Compound & Symmetry & Case & expt. & Theory & Calculated lowest direct band-gap energy E$_{dir}$ [eV] \\
\hline
tetragonal PbAl$_2$TiO$_6$ & I$\bar{4}$2m & - & - & GLLB-SC & 2.161 \\
anti-Ruddlesden-Popper Ba$_4$Sb$_2$O & - & - & - & HSE06@PBE & 1.215 \\
tetragonal CdZnTiSe$_4$ & I$\bar{4}$ & biaxial ε$_∥$ = +1.5%, (001) plane & - & revPBE & 1.430 \\
tetragonal ordered ZrGe$_{0.5}$Si$_{0.5}$O$_4$ & I$\bar{4}$ & -3% biaxial strain parallel to (001), zero out-of-plane strain & - & HSE06@PBE & 6.808 \\
tetragonal hafnium oxide & P4$_2$/mnm & in the TiO$_2$ lattice & unstrained HfO2 (phase not stated): smallest direct gap 5.9 eV & r²SCAN & 4.872 \\
orthorhombic ordered Ge$_{0.125}$Si$_{0.875}$ & Pmm2 & at a pressure of 2 GPa & - & WC & 0.516 \\
nantokite (copper(I) chloride) & - & - & band gap 3.3 eV & PBE+D3(BJ) & 0.598 \\
monoclinic SnSi$_2$O$_6$ & C2 & biaxial ε$_∥$ = -1.5%, (001) plane & - & GGA-PBE & 3.572 \\